vdW-DF-cx run on CsGaS2-mC16 finished: calculated band-gap energy = 3.01 eV